Calculated properties

Within PBEsol, Ti₄CN₃ (C2/m) (-1.2% biaxial strain parallel to (001)) is found to have a density of states within about 0.2 eV of the Fermi level of 0.357 states/eV per atom, an energy relative to the unstrained cell of 5.780 meV/atom and a mean in-plane stress, positive in tension of -8.144 GPa. Within vdW-DF-cx, V₂MnNi (P4/mmm) is found to have a density of states within about 0.2 eV of the Fermi level of 1.288 states/eV per atom and a mean Fermi velocity of 2.335 10⁵ m/s. Within PBEsol, FeB-type HfSi (shear strain of +4.5% between the [010] and [100] directions) is found to have a density of states within about 0.2 eV of the Fermi level of 0.222 states/eV per atom. Sb₂Ga₂P₃Cl₃ (Pmm2) was studied in rSCAN, where its density of states within about 0.2 eV of the Fermi level equals 0.285 states/eV per atom. auricupride (AuCu₃) (shear strain of +2.25% between the [110] and [001] directions) was studied in LAK, where its density of states within about 0.2 eV of the Fermi level equals 0.269 states/eV per atom and its mean Fermi velocity equals 9.190 10⁵ m/s. Within PBEsol, AuCu₃In₄ (P3m1) is found to have a density of states within about 0.2 eV of the Fermi level of 0.357 states/eV per atom. ZrWC₂ (P-6m2) was studied in LDA, where its density of states within about 0.2 eV of the Fermi level equals 0.170 states/eV per atom and its mean Fermi velocity equals 4.988 10⁵ m/s. CoAl₄ (I4/m) was studied in PBE, where its density of states within about 0.2 eV of the Fermi level equals 0.459 states/eV per atom.